With DFT-r2SCAN, we obtain for the neutral S vacancy in lanthanum oxysulfide (La$_{2}$O$_{2}$S) [C2/m, #12] (biaxially strained by +1.2% in the (10-10) plane, cell of 30 atoms) a calculated widest gap near the Fermi level of 2.817 eV and a calculated gap between filled and empty levels of 0.440 eV. With DFT-HSE06, we obtain for Mg4TeO7 [F-43m] a calculated widest gap near the Fermi level of 2.335 eV and a calculated gap between filled and empty levels of 2.335 eV. Calculations on the neutral Hg vacancy in cinnabar-type mercury selenide [P3$_{1}$21, #152] (24 atoms per supercell) with DFT-PBE yield a calculated widest gap near the Fermi level of 0.646 eV and a calculated gap between filled and empty levels of 0.000 eV. Experiment gives undoped HgSe (F-43m) a band gap of 0.0 eV (zero-gap material). With DFT-PBE, we obtain for KNiP$_{3}$O$_{9}$ [R3, #146] a calculated widest gap near the Fermi level of 1.821 eV and a calculated gap between filled and empty levels of 1.812 eV. With DFT-PBE, we obtain for C substituting for N in Ge3N4 [I-43d] (12.5% C) (remark: doubtful: the moment doesn't fit the electron count, so bands are partly filled on this k-mesh) a calculated widest gap near the Fermi level of 0.265 eV and a calculated gap between filled and empty levels of 0.000 eV. Calculations on SiSn [Cm, #8] with DFT-r2SCAN yield a calculated widest gap near the Fermi level of 0.654 eV and a calculated gap between filled and empty levels of 0.654 eV. With DFT (LDA), we obtain for a substitutional As impurity at the N site (site 3 of 4) in Ga$_{3}$AlN$_{4}$ [P3m1, #156] (1 out of 16) a calculated widest gap near the Fermi level of 0.678 eV and a calculated gap between filled and empty levels of 0.678 eV. In the lab, Al0.25Ga0.75N (alloy) shows an optical gap of 4.2 eV (film, nanostructure, 10 K, approximate absorption edge, waveguide layer in GaN quantum dot heterostructure, photoluminescence excitation). Calculations on the neutral Ge vacancy (site 1 of 2) in SnGe$_{2}$Te$_{3}$ [Cm, #8] (24 atoms per supercell) with DFT-PBE yield a calculated widest gap near the Fermi level of 0.570 eV and a calculated gap between filled and empty levels of 0.000 eV.